First-principles data

Formula, Space group, System, Method, Remark, Result
Hg5ZnS2Te4, P3m1, on the lattice of Cd5ZnS2Te4, PBEsol, -, Hill shear modulus 14.39 GPa; Young's modulus (Voigt–Reuss–Hill average) 39.43 GPa; C11 73.32 GPa; C12 38.82 GPa; C13 36.72 GPa; C33 85.34 GPa
HfZr2Pt4Ge4, Immm, at 8 GPa, PET-OMat-S (machine-learned potential), -, volume per atom 16.7 Å^3/atom
FePd3Ni2, Cmmm, -, LDA, -, "near-Fermi-level density of states (DOS, window half-width ≈ 0.2 eV) 0.996 states/eV per atom; spin polarisation of the electronic states near the Fermi level -66.43 %; maximum spin magnetic moment on a single atom 3.157 μ_B"
rocksalt gallium monotelluride, Fm-3m, at 4 GPa, r2SCAN, -, "near-Fermi-level density of states (DOS, window half-width ≈ 0.2 eV) 0.357 states/eV per atom; mean Fermi velocity ⟨v_F⟩ 12.42 10⁵ m/s"
Al4As3Sb, I212121, -, PBEsol, -, electron effective mass m* 0.32 m_0
CoRhAl, F-43m, -, LDA, doubtful: it includes the strain energy of another functional's geometry, ΔH_f -0.01 eV per atom
Li8TiSnO8, Amm2, -, r2SCAN, -, electron effective mass m* 0.77 m_0
Ni5Al3, Cmmm, -, PET-OMat-S (machine-learned potential), -, ΔH_f -0.57 eV per atom
Sb8SeS5Te6, Pm, -, vdW-DF-cx, doubtful: it includes the strain energy of another functional's geometry, ΔH_f -0.27 eV per atom
Ca3Ag2AsP3, Cm, -, PET-OMAD-S (machine-learned potential), -, ΔH_f -0.71 eV per atom
B3N2P, Fmm2, -, LDA, -, volume per atom 11.2 Å^3/atom
WTiTe4, Cmm2, -, OFR2, doubtful: it includes the strain energy of another functional's geometry, ΔH_f -0.33 eV per atom
Hf3Ta2AlC2, P3m1, -, TASK, -, theoretical VBM–CBM gap 0.00 eV
Nb3NiO8, Cm, on the lattice of V3NiO8, r2SCAN, "doubtful: a control may not isolate what it is meant to, or may not be quite as described", total magnetic moment per atom 0.08 μ_B/atom
SrGeF, R-3m, -, SevenNet-l3i5 (machine-learned potential), -, wavenumber of the lowest-lying optical phonon at the Brillouin zone centre (negative if imaginary) 68.80 cm-1
Mn2RuGa, P4/mmm, at 8 GPa, LDA, -, theoretical VBM–CBM gap 0.00 eV
CuSn2As3, Cc, -, r2SCAN, -, cell parameter a 7.213 Å; cell length b 12.49 Å; length of lattice vector c 7.233 Å; mass per unit volume 5.690 g/cc; average nearest-neighbour interatomic distance 2.458 Å; conventional unit-cell parameter β 109.7 degrees
Sn5C4Si3, P3m1, -, r2SCAN, -, "near-Fermi-level density of states (DOS, window half-width ≈ 0.4 eV) 0.265 states/eV per atom"
TaRu2Al2Ge, I4/mmm, -, PET-OMat-S (machine-learned potential), without LO-TO splitting, ω_max(Γ) 369 cm-1
Zr3FeCu, Fmmm, -, r2SCAN, -, ΔH_f 0.00 eV per atom
MoMnIrGe, F-43m, +1% uniaxial strain along [001], SevenNet-l3i5 (machine-learned potential), -, E_strain 0.082 meV atom⁻¹; tension-positive uniaxial stress 0.164 GPa
CuAu-ordered copper indium disulfide, -, -0.8% biaxial strain in the (001) plane, HSE06, -, ε_⊥ (normal to the (001) plane) 1.124 %
barium ferroniobate, P4/mmm, P4/mmm order with 33% unlike pairs, PET-OMat-S (machine-learned potential), -, volume per atom 14.0 Å^3/atom
CsSnH, P21/m, -, HSE06, -, theoretical VBM–CBM gap 1.00 eV